When ZnYSn₂ (No. 123) is calculated with DFT (PBEsol), the volume is 22.4 Å³/atom.
When Li₄AgCl₅ (No. 166) is calculated with PBEsol+D3, the lowest optical phonon at the zone centre (negative if imaginary) is 54.82 cm⁻¹.
When Hf₂TaNbC₄ (No. 10) is calculated with r²SCAN+SOC, the density of states within about 0.2 eV of the Fermi level is 0.290 states/eV per atom.
We ran DFT (PBEsol) on LaPdTe (No. 187) and found that its energy of formation is -1.18 eV/atom.
We ran HSEsol on AlYPd₂ (No. 123) (in the MgYPd₂ lattice) and found that its density of states within about 0.2 eV of the Fermi level is 0.368 states/eV per atom and its mean Fermi velocity is 7.903 10⁵ m/s.
When Na₃Hg₂In₃Te₈ (No. 81) (pressure: 1.5 GPa) is calculated with rev-vdW-DF2, the volume is 36.4 Å³/atom.
We ran r²SCAN+D3(BJ) on rhombohedral ZnIn₂S₄ (+0.5% isotropic strain within the (0001) plane) and found that its lowest optical phonon at the zone centre (negative if imaginary) is 34.06 cm⁻¹.
We ran vdW-DF-cx on HfZrCSe (R3m) and found that its energy of formation is -1.31 eV/atom.
We ran optB86b-vdW on Ga₆AlAsSb₆ (No. 44) (under uniaxial strain of -1% in the [100] direction) (remark: doubtful: the gap is so narrow that the bands may be crossed or inverted) and found that its computed band gap is 0.02 eV.
When In2TeS5 (P1) is calculated with DFT (PBEsol), the mean electronic relative permittivity is 7.143 and the long-wavelength refractive index (mean over directions) is 2.673.
We ran HSE06 hybrid DFT on Cu₄TiTe₂S₂ (No. 42) and found that its mean distance from Te to its 5 nearest neighbours is 2.595 Å.
When TiTaZrAl₅ (No. 123) is calculated with r²SCAN-L, the density of states within about 0.2 eV of the Fermi level is 0.407 states/eV per atom.
We ran MS2 on FrRb2Ag3Sb2 (R-3m) and found that its hole mass (harmonic mean over directions) is 0.622 m_e.
We ran r²SCAN+D3(BJ)-ATM on Na₂MgSnSe₄ (No. 82) (pressure: 2 GPa) and found that its computed band gap is 2.12 eV.
When hcp Au (No. 194) (under uniaxial strain of +1% in the [112̄0] direction) is calculated with DFT (PBEsol), the density of states within about 0.2 eV of the Fermi level is 0.299 states/eV per atom and the mean Fermi velocity is 12.85 10⁵ m/s.
We ran optB88-vdW on Mg3ZnAl3Ge2 (P-62m) (remark: doubtful: it includes the strain energy of another functional's geometry) and found that its energy of formation is -0.14 eV/atom.